Simulation summary

1. Al$_{2}$GaBN$_{4}$ (Pmm2): vdW-DF-cx m$_{h}$* (harmonic average over directions) 0.699 m_e
2. HfSrI$_{2}$ (P$\bar{3}$m1): SevenNet-l3i5 (machine-learned potential) enthalpy of formation -0.55 eV atom⁻¹
3. Cr2AgTe4 (Fd-3m), +1% biaxial strain in the (001) plane: SCAN magnetic moment 0.78 μB/atom
4. CrAgRb$_{2}$F$_{6}$ (Fm$\bar{3}$m): PBE theoretical band gap 1.68 eV
5. PdRb$_{2}$Te$_{2}$ (Immm), (001)-plane biaxial strain: -1.5%: LDA (remark: without LO-TO splitting) maximum zone-center phonon frequency (no LO-TO splitting) 216 cm^-1
6. PtAl2 (I4/mmm): PET-OMat-S (machine-learned potential) arithmetic mean of the Voigt and Reuss shear moduli 48.09 GPa, VRH-averaged elastic modulus E 129.9 GPa, second-order elastic constant C$_{11}$ 166.4 GPa, second-order elastic constant C$_{12}$ 143.3 GPa, second-order elastic constant C$_{13}$ 93.02 GPa, second-order elastic constant C$_{33}$ 330.7 GPa
7. Hf3VS8 (P2/m): PBE+D3(BJ) enthalpy of formation -1.47 eV atom⁻¹
8. PdNi (R$\bar{3}$m), at the lattice parameters of NiFe: PBEsol magnetic moment 0.44 μB/atom